Computed values

At the VASP (PBE, half hole) level, the HO–Si–CH2–Si–H dimer under +1.5% strain shows an O 1s chemical shift of -0.58 eV and a Si(2p) core-electron binding energy shift at the left atom of 1.00 eV.